formula; space group; method; calculated direct gap E_g^dir [eV]; calculated energy gap including spin-orbit interaction [eV]
C₆H₇NO₃; No. 11; HSE; 4.45; 4.23